Computed values

With r2SCAN, we obtain for interstitial O in amorphous InGaZnO4 (cooled at 270 K/ps) (at a site where it rests at charge 0 as a peroxide ion, with O bonded to Ga at 1.98 Å, Ga at 2.12 Å, and O bonded to In at 2.09 Å, In at 2.22 Å, Fermi level at the conduction band minimum, against ½O2) (remark: a learned potential made the glass; not checked against measurements, and a related check on crystals missed; one site in one model) an E^f (q = 0) of 0.70 eV and an E^f (q = -2) of -1.49 eV.

Calculations on Cl_O in amorphous In-Ga-Zn-O (In:Ga:Zn = 5:1:3) (O site originally coordinated by Zn (1.99 Å) and two In (2.05, 2.09 Å), EF at the CBM, referenced to ½Cl₂ and ½O₂) with r2SCAN (remark: a learned potential made the glass; not checked against measurements; one site in one model) yield an E^f (q = +1) of 0.70 eV.

With RPBE//rev-vdW-DF2, we obtain for RuCl₂(CO) surface species on a RuAl(100) slab with aluminum termination (remark: the same calculation in rev-vdW-DF2 missed its lab check) a ΔE_form, energy zero set by solid Ru and CH₄, H₂O, HCl and H₂ gases of -0.76 eV.

Calculations on CHCHCHCHC(CH)O on Ir(211) with rev-vdW-DF2 (remark: this method missed its lab check) yield an energy of formation from CH₄(g), H₂O(g) and H₂(g) of 4.71 eV.

Calculations on Rh(CH₂CHCH₂)(CO) on Rh(211) with r²SCAN+rVV10//rev-vdW-DF2 (remark: the same calculation in rev-vdW-DF2 missed its lab check; the slab's lower magnetic state isn't used) yield an E_form using solid Rh and CH₄, H₂O and H₂ gases as references of 2.58 eV.

With HSE06 (relaxed in HSE06), we obtain for one added water molecule (whole or as two hydroxyls) in amorphous In-Ga-Zn oxide (In:Ga:Zn = 1:1:4) (at a site beside a void where it rests at charge 0 as two hydroxyls, with O bonded to Zn at 1.97 Å, Zn at 1.98 Å, Zn at 2.00 Å, and O bonded to Zn at 1.88 Å, Zn at 2.10 Å, Ga at 2.14 Å, Fermi level at the conduction band minimum, against water vapour) (remark: a learned potential made the glass; not checked against measurements, and a related check on crystals missed; without dispersion; one site in one model; the glass itself moved as HSE06 relaxed it) an E^f (q = 0) of -0.98 eV.

Calculations on adsorbed CHCHCHCC on Ni/Si-terminated NiSi(111) with RPBE//rev-vdW-DF2 (remark: the same calculation in rev-vdW-DF2 missed its lab check) yield an E_f (vs. CH₄(g), H₂(g)) of 7.57 eV.

With r2SCAN, we obtain for an O vacancy near the interface of SiO2 on Si3N4 (0.2 Å into the amorphous Si3N4 from interface 1, at a site bonded to 2 Si, Fermi level at the VBM of amorphous Si3N4, against O2 molecules) (remark: one site in one model; the defect moves or rebonds away from this site; not converged with the cell's size; not checked against measurements) a defect formation energy E_f for q = +2 of 6.93 eV.

Calculations on SiH₃ on Cu(111) with RPBE//rev-vdW-DF2 (remark: the same calculation in rev-vdW-DF2 missed its lab check) yield an E_f (vs. SiH₄(g), H₂(g)) of -0.03 eV.

With RPBE//rev-vdW-DF2, we obtain for SiFI2 adsorbed on Si-terminated C49-TiSi2(021) (axes a < c < b) (remark: the same calculation in rev-vdW-DF2 missed its lab check; some starts fell apart, so it may be short-lived) a formation energy (gas-phase reference states: HF, SiH₄, HI, H₂) of -2.40 eV.

With rev-vdW-DF2, we obtain for CHC adsorbed on O-precovered Mo(110) with 6.2 O atoms per nm² (slab cell with a surface area of 1.12 nm²) (remark: this method missed its lab check on clean surfaces) an E_f (vs. CH₄(g), H₂(g)) of 1.74 eV and a coverage-induced change in adsorption energy from the clean surface (positive if weaker) of 0.69 eV.

With optB88-vdW//rev-vdW-DF2, we obtain for BC adsorbed on Si-terminated CoSi2(111) (remark: the same calculation in rev-vdW-DF2 missed its lab check) an energy of formation from BH₃(g), CH₄(g) and H₂(g) of 1.69 eV.

With DD-PBE0, we obtain for O-site F in amorphous In-Ga mixed oxide ([In]:[Ga] = 1:2) (EF = EC, relative to ½F₂ and ½O₂, O site bonded in the pristine host to Ga at 1.93, 1.95 and 1.97 Å and In at 2.15 Å) (remark: a learned potential made the glass; not checked against measurements; one site in one model; may include the glass's own relaxation; the ion has left its site, so it's more like an interstitial near a neutral vacancy) an E^f (q = -1) of -0.01 eV.

With r2SCAN, we obtain for self-trapped holes (a peroxide at charge +2) in amorphous In-Ga-Zn oxide (In:Ga:Zn = 3:2:1) (on atoms within a few Å of an O site at the top of the valence band, originally bonded to Ga at 2.01 Å, In at 2.12 Å, In at 2.12 Å, Zn at 2.15 Å, Fermi level at the conduction band minimum, against the perfect film) (remark: a learned potential made the glass; not checked against measurements, and a related check on crystals missed; one site in one model; the holes would rather be in the valence band) an E^f (q = +2) of 3.06 eV.

With HSE06, we obtain for Cl on O's site in amorphous In-Ga-Zn oxide (In:Ga:Zn = 2:1:2) (at an O site originally bonded to Zn at 2.01 Å, In at 2.08 Å, In at 2.19 Å, In at 2.24 Å, Fermi level at the conduction band minimum, against ½Cl2 and ½O2) (remark: a learned potential made the glass; not checked against measurements; one site in one model) an E^f (q = +1) of 2.16 eV.

Calculations on CH₂ on Ni(111) with RPBE//rev-vdW-DF2 (remark: the same calculation in rev-vdW-DF2 missed its lab check) yield an E_f (vs. CH₄(g), H₂(g)) of 1.38 eV.

Calculations on the SiHCl–MoSi₂(110) adsorption system (tetragonal substrate, molybdenum/silicon surface termination) with rev-vdW-DF2 (remark: this method missed its lab check; some starts fell apart, so it may be short-lived) yield an energy of formation from SiH₄(g), HCl(g) and H₂(g) of -1.87 eV.

Calculations on CCN surface species on a TaSi₂(101̄2) slab with silicon termination with r²SCAN+rVV10//rev-vdW-DF2 (remark: the same calculation in rev-vdW-DF2 missed its lab check; the surface itself rearranges) yield an energy of formation from CH₄(g), NH₃(g) and H₂(g) of 3.49 eV.

Calculations on interstitial H near the interface of amorphous SiO2 on amorphous InGaZnO4 (model 2) (2.0 Å into the amorphous SiO2 from interface 2, bonded to 1 O at charge +1, bonded to 1 Ga + 1 In at charge -1, Fermi level at the VBM of amorphous InGaZnO4, against H2 molecules) with HISS (remark: one site in one model; not checked against measurements) yield a defect formation energy E_f for q = +1 of -3.78 eV.

With HSE06, we obtain for O vacancy in amorphous In–Ga–Zn–O with a cation ratio In:Ga:Zn of 10:1:1 (site average, EF at the conduction-band edge, referenced to ½O₂) (remark: a learned potential made the glass; not checked against measurements; some of its traps are shallow in r2SCAN, and may ionise in a larger cell) an E^f (q = 0) of 3.24 eV.

With rev-vdW-DF2, we obtain for CCCCC adsorbed on Si-terminated IrSi(011) (axes b < a < c) (remark: this method missed its lab check) an E_f (vs. CH₄(g), H₂(g)) of 10.24 eV.

With DD-PBE0, we obtain for interstitial O in amorphous In-Ga-Zn oxide (In:Ga:Zn = 2:1:3) (at a site where it rests at charge 0 as a peroxide ion, with O bonded to Zn at 1.99 Å, Zn at 2.01 Å, Zn at 2.41 Å, and O bonded to Zn at 2.05 Å, Zn at 2.18 Å, In at 2.27 Å, Fermi level at the conduction band minimum, against ½O2) (remark: a learned potential made the glass; not checked against measurements, and a related check on crystals missed; a single hole may be bound too weakly; one site in one model) an E^f (q = -1) of 0.26 eV.

With rev-vdW-DF2, we obtain for Nb(cyclo[CCHCHCHCH])(CO)4 adsorbed on Si-terminated NbSi2(10-12) (remark: this method missed its lab check; the surface itself rearranges; some starts fell apart, so it may be short-lived) an E_form using solid Nb and CH₄, H₂O and H₂ gases as references of 11.50 eV.

Calculations on F interstitial in amorphous In-Ga-Zn-O (In:Ga:Zn = 1:2:1) (site occupied as fluoride at defect charge -1, F shared by two Ga cations 1.97 and 2.02 Å away, electron chemical potential at the CBM, ½F₂ reference state) with r2SCAN (remark: a learned potential made the glass; not checked against measurements; one site in one model) yield an E^f (q = -1) of -3.45 eV.

With rev-vdW-DF2, we obtain for Al(CH₃CH(CH₂)CH₃)F/RhAl(110) (Al/Rh termination) (remark: this method missed its lab check) an E_form using solid Al and CH₄, HF and H₂ gases as references of -0.67 eV.

With HISS, we obtain for oxygen vacancy near the a-HfO₂/a-Al₂O₃ interface (z = 1.0 Å into a-Al₂O₃ (z = 0 at interface 2), bonding neighbors: 2 Al, 1 Hf, EF = 0 at the a-HfO₂ VBM, O₂ molecules as chemical potential reference) (remark: one site in one model; not checked against measurements) a defect formation energy E_f for q = +1 of 2.71 eV and a defect formation energy E_f for q = 0 of 6.77 eV.

With RPBE//rev-vdW-DF2, we obtain for CH3C(O)CHC(CH2)O adsorbed on Ru(10-11) (remark: the same calculation in rev-vdW-DF2 missed its lab check) an energy of formation from CH₄(g), H₂O(g) and H₂(g) of 5.76 eV.

Calculations on O-site N in amorphous Ga-Zn mixed oxide ([Ga]:[Zn] = 5:1) (at an O site with original Ga–O bond lengths of 1.81, 1.87 and 1.96 Å, EF at the CBM, referenced to ½N₂ and ½O₂) with HSE06 (relaxed in HSE06) (remark: a learned potential made the glass; not checked against measurements, and a related check on crystals missed; one site in one model) yield an E^f (q = +1) of 6.39 eV, an E^f (q = 0) of 4.75 eV and an E^f (q = -1) of 3.08 eV.

With rev-vdW-DF2, we obtain for Co(tmeda)Cl adsorbed on Co/Si-terminated CoSi(100) precovered with 15.4 Si per nm² (1.56 nm² cell, tmeda: tetramethylethylenediamine) (remark: this method missed its lab check on clean surfaces; the surface itself rearranges; an adsorbed state may be short-lived; the layer is metastable) a ΔE_form, energy zero set by solid Co and CH₄, NH₃, HCl and H₂ gases of 3.15 eV.

With HSE06, we obtain for O vacancy in amorphous In–Ga–Zn–O with a cation ratio In:Ga:Zn of 2:1:1 (mean over 4 sites with 1 In + 1 Ga + 1 Zn around the O site, Fermi level at the conduction band minimum, against ½O2) (remark: a learned potential made the glass; not checked against measurements; some of its traps are shallow in r2SCAN, and may ionise in a larger cell) an E^f (q = 0) of 3.30 eV.

Calculations on Ta(HBr)(NH₂) adsorbed on the nitrogen-terminated (101̄1) face of epsilon-phase TaN with rev-vdW-DF2 (remark: this method missed its lab check) yield an E_form using solid Ta and HBr, NH₃ and H₂ gases as references of -1.27 eV.

Calculations on O_i defect in amorphous In-Zn oxide, cation ratio In:Zn = 1:2 (at a site where it rests at charge 0 as a peroxide ion, with O bonded to Zn at 1.94 Å, In at 2.29 Å, In at 2.55 Å, and O bonded to Zn at 1.99 Å, In at 2.18 Å, Fermi level at the conduction band minimum, against ½O2) with DD-PBE0 (remark: a learned potential made the glass; not checked against measurements, and a related check on crystals missed; one site in one model) yield an E^f (q = 0) of 0.97 eV and an E^f (q = -2) of -1.92 eV.